First-principles data

Formula, Symmetry, Case, Theory, Remark, Result
Au2V, "Cmcm, No. 63", -1.5% equibiaxial strain in (001), r2SCAN meta-GGA, -, total magnetic moment per atom 0.0 Bohr magnetons per atom
PdMg2, "Fm-3m, No. 225", -, r2SCAN meta-GGA, without LO-TO splitting, highest-frequency Γ mode without LO–TO splitting 261 cm⁻¹
SnRh4Sc2Ge, "P4/nmm, No. 129", -, HSE06 hybrid DFT, -, calculated energy band gap 0.0 eV
BaCaGeS4, P21/m, -2% uniaxial strain along [100], DFT (PBEsol), -, effective mass of electrons 0.73 m₀
Zr3InC2 MAX phase, -, -, PET-OMat-S (machine-learned potential), -, ΔE_f -0.8 eV atom⁻¹
Be3Cd5S7Te, "Cm, No. 8", uniaxial strain ∥ [010]: -2%, r2SCAN meta-GGA, -, effective mass of electrons 0.22 m₀
In6N3PAs2, P3m1, -, PET-OMAD-S (machine-learned potential), -, ΔE_f 0.1 eV atom⁻¹
Ga2Cu2La3, "C2/m, No. 12", -, HSE06 hybrid DFT, -, ΔE_f -0.4 eV atom⁻¹
Hf3Pb, Pm-3n, -, DFT (PBEsol), -, V/N 22 Å^3/atom
RuMoTa4C2N4, "Cm, No. 8", +1% equibiaxial strain in (001), r2SCAN meta-GGA, -, D(E) averaged from about 0.4 eV below to about 0.4 eV above E_F 0.410 states/eV per atom; total energy per atom referenced to zero strain 3.124 meV/atom; average in-plane stress (tensile positive) 4.459 GPa
Ru2V3, "P4/mmm, No. 123", -, r²SCAN+rVV10, -, calculated energy band gap 0.0 eV
Sn2Mn2Ba, "I4/mmm, No. 139", -, WC, -, total magnetic moment per atom 0.0 Bohr magnetons per atom
Cu4Au5Pd, "Cmmm, No. 65", -, PET-OMat-S (machine-learned potential), -, V/N 15 Å^3/atom
Ga3CdZn2Sr3Ba3, "Imm2, No. 44", with the lattice vectors of Ba3Sr3Zn2CdSn3, r2SCAN meta-GGA, -, D(E) averaged from about 0.4 eV below to about 0.4 eV above E_F 0.742 states/eV per atom
Nb5Te4, "I4/m, No. 87", +3% axial strain along [001] at fixed cross-section, DFT (PBEsol), -, D(E) averaged from about 0.2 eV below to about 0.2 eV above E_F 0.630 states/eV per atom; uniaxial tensile stress (negative in compression) 4.091 GPa
CuSmGe, "P4/nmm, No. 129", -, DFT (PBEsol), not the ground state, total magnetic moment per atom 1.9 Bohr magnetons per atom
VGaMn3Se8, "R3m, No. 160", +0.5% equibiaxial strain in (0001), HSE06 hybrid DFT, doubtful, calculated energy band gap 0.0 eV
Ni8PtFeMn2, "Cm, No. 8", -0.8% equibiaxial strain in (100), HISS, -, total magnetic moment per atom 1.4 Bohr magnetons per atom
AlTaNi2, "P4/mmm, No. 123", -, DFT-LDA, -, D(E) averaged from about 0.2 eV below to about 0.2 eV above E_F 0.661 states/eV per atom; average v_F 4.641 10⁵ m/s
SnHfSe4, "C2/m, No. 12", -, rev-vdW-DF2, -, V/N 26 Å^3/atom
ZnAgCaSi2, "I-4m2, No. 119", -, DFT (PBEsol), -, V/N 18 Å^3/atom
Ti3S2Te4, "P3m1, No. 156", -, r²SCAN+D3(BJ), doubtful, c 19.29 Å
Si2H2Cl4, "P21/c, No. 14", external pressure of 2 GPa, HISS, -, calculated energy band gap 6.2 eV
AuK3Cs2O2Te, "P-4m2, No. 115", -, HSE06 hybrid DFT, -, crystallographic density D_x 3.991 g/cm³; ⟨d_NN⟩ 2.656 Å; a 5.768 Å; c 9.249 Å; average distance from the Cs site to its 2 nearest neighbors 2.886 Å